Ag3Zn3Al2 (space group C2/m) was studied in r2SCAN, where its minimum nearest-neighbour distance equals 2.580 Å.

Within HSE06, Ga2Ge2O7 (space group C2/m) is found to have a minimum nearest-neighbour distance of 1.703 Å.

Within HSE06, MgMnF4 (space group C2/c) is found to have a minimum nearest-neighbour distance of 1.963 Å.

Within r2SCAN, GeSi2O6 (space group C2/c) is found to have a minimum nearest-neighbour distance of 1.608 Å.

Within HSE06, ordered In0.4Ga0.6P0.8As0.2 (space group Cm) is found to have a minimum nearest-neighbour distance of 2.362 Å.

ZrTiC (space group C2/m) was studied in r2SCAN, where its minimum nearest-neighbour distance equals 2.122 Å.

the LaSbP2 (010) surface (space group Cm) (15.9-Å-thick slab) was studied in r2SCAN (remark: doubtful: the cells may differ in a second way, such as a distortion that only some of them made, so their differences needn't come from the stated change), where its minimum nearest-neighbour distance equals 2.383 Å.

MgPbS2 (space group C2/m) was studied in HSE06, where its minimum nearest-neighbour distance equals 2.617 Å.

Within r2SCAN, Ti5FeN6 (space group C2/m) (remark: not the ground state) is found to have a minimum nearest-neighbour distance of 2.087 Å.

Sc5ZrN6 (space group C2/m) was studied in PBEsol, where its minimum nearest-neighbour distance equals 2.228 Å.

LaBS3 (space group P21/m) was studied in HSE06, where its minimum nearest-neighbour distance equals 1.798 Å.

Within r2SCAN, Pd5Ni7 (space group C2/m) is found to have a minimum nearest-neighbour distance of 2.498 Å.